Within rev-vdW-DF2 + harmonic transition-state theory, outward diffusion of O at the Si-terminated NbSi2(10-12) surface (1.0 O atoms/nm², from its most stable site up to 2.15 Å deep to that on the surface) (remark: not checked against measurements; the saddle leads to a state with a displaced host atom) is found to have a common logarithm of the first-order rate constant (s⁻¹) at 200 °C of 10.7, a common logarithm of the first-order rate constant (s⁻¹) at 300 °C of 11.1 and a common logarithm of the first-order rate constant (s⁻¹) at 400 °C of 11.4.
migration of the O atom deeper into Ru at its (10-11) surface (3 O adatoms per cell (4.5 per nm²), the least tightly bound one going from its lowest-energy absorbed state up to 2.15 Å deep to the lowest-energy one 2.15–4.3 Å deep, the rest staying on the surface) was studied in RPBE + harmonic transition-state theory on rescaled rev-vdW-DF2 geometries and vibrations (remark: not checked against measurements), where its common logarithm of the first-order rate constant (s⁻¹) at 200 °C equals -14.0, its common logarithm of the first-order rate constant (s⁻¹) at 300 °C equals -9.3 and its common logarithm of the first-order rate constant (s⁻¹) at 400 °C equals -5.9.
Within RPBE + harmonic transition-state theory on rescaled rev-vdW-DF2 geometries and vibrations, inward diffusion of H at the Mo(111) surface (1.9 H atoms/nm², from its most stable site up to 2.15 Å deep to that 2.15 to 4.3 Å deep, no tunneling) (remark: the same calculation in rev-vdW-DF2 missed its lab check) is found to have a common logarithm of the first-order rate constant (s⁻¹) at 200 °C of 10.9, a common logarithm of the first-order rate constant (s⁻¹) at 300 °C of 11.3 and a common logarithm of the first-order rate constant (s⁻¹) at 400 °C of 11.6.
The reaction Si-O + H2 → Si-H + H-O of one molecule with one Si-O bond in normal-density amorphous SiO2 generated by bond switching (single typical site: bond length 1.6 Å, Si under attack with 4 O neighbors, departing O with 2 Si neighbors and a bond angle of 147°) was studied in transition-state theory on r2SCAN+rVV10 (remark: not checked against measurements; the glass is a bond-switching model; may be several orders of magnitude too high; no tunnelling or back reaction), where its log10(k/s⁻¹) at 25 °C, with the molecule already next to the bond equals -42.5 and its log10 of the reaction rate per bond in s⁻¹ at 25 °C, in equilibrium with the gas at 1 bar equals -43.7.
outward diffusion of N at the Nb(110) surface (1.6 N atoms/nm², from its most stable site up to 2.15 Å deep to that on the surface) was studied in rev-vdW-DF2 + harmonic transition-state theory (remark: this method missed its lab check), where its common logarithm of the first-order rate constant (s⁻¹) at 200 °C equals 4.0, its common logarithm of the first-order rate constant (s⁻¹) at 300 °C equals 5.6 and its common logarithm of the first-order rate constant (s⁻¹) at 400 °C equals 6.8.
Within RPBE + harmonic transition-state theory on rescaled rev-vdW-DF2 geometries and vibrations, inward Si transport at the spin-polarized, ferromagnetic Ni(100) surface (1.8 Si·nm⁻², most stable surface site → most stable 2.15–4.3 Å subsurface site) (remark: not checked against measurements; the saddle leads to a state with a displaced host atom) is found to have a common logarithm of the first-order rate constant (s⁻¹) at 200 °C of -18.9, a common logarithm of the first-order rate constant (s⁻¹) at 300 °C of -13.4 and a common logarithm of the first-order rate constant (s⁻¹) at 400 °C of -9.6.
Within r2SCAN+rVV10 + harmonic transition-state theory on rescaled rev-vdW-DF2 geometries and vibrations, inward diffusion of O at the Si-terminated TaSi2(10-12) surface (the most weakly bound atom of an adsorbed layer of 9.8 O atoms/nm² (10 per cell), with the others left on the surface, from its most stable site up to 2.15 Å deep to that 2.15 to 4.3 Å deep) (remark: not checked against measurements; the saddle leads to a state with a displaced host atom) is found to have a common logarithm of the first-order rate constant (s⁻¹) at 200 °C of -31.6, a common logarithm of the first-order rate constant (s⁻¹) at 300 °C of -23.8 and a common logarithm of the first-order rate constant (s⁻¹) at 400 °C of -18.4.
Within rev-vdW-DF2 + harmonic transition-state theory, inward diffusion of S at the stepped Ir(211) surface (1.4 S atoms/nm², from its most stable site on the surface to that up to 2.15 Å deep) (remark: not checked against measurements; the saddle leads to a state with a displaced host atom) is found to have a common logarithm of the first-order rate constant (s⁻¹) at 200 °C of -31.7, a common logarithm of the first-order rate constant (s⁻¹) at 300 °C of -23.9 and a common logarithm of the first-order rate constant (s⁻¹) at 400 °C of -18.5.